First-principles data

GeSe (Cmcm)
functional: r2SCAN+rVV10 shifted to the HSE06 gap
a-axis refractive index at 589 nm: 8.70
index of refraction for b-polarized light (589 nm): 4.00
n (E ∥ c, λ = 589 nm): 8.25
lab value: GeSe (Pnma): refractive index 4.25 (at 589 nm)

Na₄Al₃Si₉O₂₄Cl (P1)
functional: r2SCAN
n(Cl 3p) per atom summed over filled states: 5.8
VBM-referenced center of mass of the occupied Cl 3p partial DOS: -0.30 eV

Sc₄MnPt₅ (P4/mmm)
functional: r2SCAN
total magnetic moment per atom: 0.48 μB per atom

CH₃EuO₇S (P4₃)
functional: r2SCAN+rVV10
bandgap pressure coefficient αP: 27.5 meV/GPa
calculated ∂Eg/∂(ln V): -1.69 eV
calculated slope of the minimum direct gap vs. ln(V/V0): -1.72 eV
volume scaling exponent of the magnetic moment: 0.18
inverse volume compressibility: 61.5 GPa

La₆SbS₅ (C2/m)
functional: r2SCAN+rVV10
E_f: -2.27 eV atom⁻¹

Mn3FeRh12 (P4/mmm)
functional: r2SCAN
density of states at the Fermi energy: 0.95 per eV per atom

CeDyN₂ (R3̄m)
functional: r2SCAN
V/N: 15.4 Å³/atom

Sr₂AgAu₂ (Immm)
functional: r2SCAN
interband ε2 at 0.5 eV: 43
interband ε2 at 0.75 eV: 44
interband ε2 at 1 eV: 23
interband ε2 at 1.25 eV: 20
interband ε2 at 1.5 eV: 18
interband ε2 at 2 eV: 8.6

LaYAg₂ (P4/mmm)
functional: r2SCAN
single-crystal elastic constant C11: 79.5 GPa
single-crystal elastic constant C12: 50.7 GPa
single-crystal elastic constant C13: 54.2 GPa
single-crystal elastic constant C33: 89.7 GPa
single-crystal elastic constant C44: 24.9 GPa
single-crystal elastic constant C66: 31.7 GPa

Pd₂AgAl (P4/mmm)
functional: r2SCAN
avg. Im ε_inter for λ from 800 to 2500 nm: 20

KAsH (C2/m)
functional: r2SCAN
n(K 3p) per atom summed over filled states: 6.0
VBM-referenced center of mass of the occupied K 3p partial DOS: -15.36 eV
n(As 4s) per atom summed over filled states: 1.7
VBM-referenced center of mass of the occupied As 4s partial DOS: -11.04 eV
n(As 4p) per atom summed over filled states: 3.9
VBM-referenced center of mass of the occupied As 4p partial DOS: -3.21 eV

La₂AsS (P4/mmm)
functional: r2SCAN+rVV10
size of the S NMR quadrupolar coupling CQ: 1.20 MHz
maximum sulfur nuclear quadrupole resonance (NQR) frequency: 0.600 MHz

Zr₂Pt₉In (P4/mmm)
functional: r2SCAN
nearest-neighbour bond length d(Zr–Pt): 2.80 angstrom
smallest platinum–platinum separation d_min: 2.82 angstrom
nearest-neighbour bond length d(Pt–In): 2.84 angstrom

LiAmF₄ (I4₁/a)
functional: r2SCAN shifted to the HSE06 gap
static index of refraction (electronic only): 1.54
ε∞: 2.36
refractive index at a wavelength of 589 nm: 1.55
Δn (long-wavelength limit): 0.021
optical birefringence at 589 nm: 0.022
Vd: 85

Sc₆GeAs₂Se₃ (C2/m)
functional: r2SCAN
V/N: 20.6 Å³/atom

Sc₂Au₂Al (P4/mbm)
functional: r2SCAN
mean Sc Bader volume: 10.9 Å^3
mean Au Bader volume: 28.2 Å^3
mean Al Bader volume: 18.6 Å^3

C₁₂H₁₁CdN₉O₃ (C2)
functional: r2SCAN+rVV10
n(N 2p) per atom summed over filled states: 3.7
VBM-referenced center of mass of the occupied N 2p partial DOS: -3.46 eV
n(H 1s) per atom summed over filled states: 0.6
VBM-referenced center of mass of the occupied H 1s partial DOS: -5.80 eV

Fe₅Ni₆Zn (Immm)
functional: r2SCAN
EFG Vzz (Zn): -0.57 ×10²¹ V/m²
quadrupole asymmetry parameter for zinc: 0.14
size of the Zn NMR quadrupolar coupling CQ: 1.69 MHz
maximum zinc nuclear quadrupole resonance (NQR) frequency: 0.504 MHz

C8H6Cl2Cu2N4 (P21/c)
functional: r2SCAN+rVV10
n(H 1s) per atom summed over filled states: 0.6
VBM-referenced center of mass of the occupied H 1s partial DOS: -7.22 eV
n(Cl 3p) per atom summed over filled states: 5.7
VBM-referenced center of mass of the occupied Cl 3p partial DOS: -2.97 eV

Rb2AgH3 (Fmmm)
functional: HSE06
calculated band gap: 2.29 eV

Ta₂Pd₈Ga (Immm)
functional: r2SCAN
size of the Ga NMR quadrupolar coupling CQ: 21.2 MHz
maximum gallium nuclear quadrupole resonance (NQR) frequency: 12.1 MHz

Ca₄VF₁₀ (C2/m)
functional: r2SCAN+U
separation of the two highest valence bands in the VBM spin channel: 0.65 eV

Sr3LaMn4O12 (Pmm2)
functional: r2SCAN+U
nearest-neighbour bond length d(Mn–O): 1.88 angstrom
nearest-neighbour bond length d(La–O): 2.56 angstrom
nearest-neighbour bond length d(Sr–O): 2.60 angstrom

Sr₂HfPt₄Ga₃ (P4̄m2)
functional: r2SCAN
interband ε2 at 0.5 eV: 52
interband ε2 at 0.75 eV: 44
interband ε2 at 1 eV: 42
interband ε2 at 1.25 eV: 26
interband ε2 at 1.5 eV: 27
interband ε2 at 2 eV: 12